formula  symmetry  system  expt.  functional  remark  result
BeCN2  I-42d  -  -  r²SCAN  -  incompressibility 112 GPa
YLuH2O2S2  Pm  -  -  TASK  -  hole effective mass mh* harmonically averaged over directions 1.047 m_0; median of the energy distribution of optical transitions 8.565 eV
AlFeO3  R-3c  -  -  PET-OMat-S (machine-learned potential)  -  GH 97.20 GPa; isotropic Young's modulus in the Voigt–Reuss–Hill (VRH) scheme 240.3 GPa; C11 360.0 GPa; C12 150.2 GPa; C13 41.22 GPa; C33 241.8 GPa
Ti3Pd2PtIn3  P-62m  +3.6% uniaxial strain along [0001]  -  r²SCAN  -  average volume per atom 18 A^3/atom
La6AgAuO12  C2/m  -1.5% biaxial strain in the (001) plane  -  GGA-PBEsol  -  energy relative to the unstrained structure 5.826 meV per atom; average in-plane normal stress (+ tensile, − compressive) -4.013 GPa
Rb3AlF6  I4/m  -  -  evGW@r²SCAN  -  calculated electronic band gap 11.4 eV
MoWS3Se  R3m  -  -  rev-vdW-DF2  -  average volume per atom 19 A^3/atom
ZrPt6Cu  P4/mmm  at 16 GPa  -  HSE12s  -  calculated electronic band gap 0.0 eV
geikielite (magnesium metatitanate)  R-3  -4.5% uniaxial strain along [0001], other dimensions held  unstrained MgTiO3 (R-3): band gap = 3.7 eV (298 K)  B3PW91  -  calculated Eg^dir 5.687 eV
Pd6PtGe4  P3m1  -  -  PET-OMat-S (machine-learned potential)  without LO-TO splitting  highest phonon wavenumber at q = 0 (without LO–TO splitting) 232 cm⁻¹
CrS2  R3m  -  -  rev-vdW-DF2  -  average volume per atom 16 A^3/atom
MgPbSnTe3  P3m1  +3% uniaxial strain along [0001], other dimensions held  -  HSE  -  calculated Eg^dir 1.061 eV; energy relative to the unstrained structure 5.715 meV per atom; σ (uniaxial, tension positive) 1.873 GPa
NaAu3ZrSe2S2  Cmm2  -  -  r²SCAN  -  electron band mass 0.12 m_0
AuAlSiSe4  I-4  -  -  RPA@r²SCAN  -  formation energy from the elements -0.6 eV per atom
TaVMoGa4  I-4m2  -  -  PET-OMAD-S (machine-learned potential)  -  GH 85.25 GPa; isotropic Young's modulus in the Voigt–Reuss–Hill (VRH) scheme 216.7 GPa; C11 262.2 GPa; C12 141.5 GPa; C13 86.21 GPa; C33 270.9 GPa
tetragonal cesium lead tribromide  -  -  -  r²SCANh  -  calculated electronic band gap 2.7 eV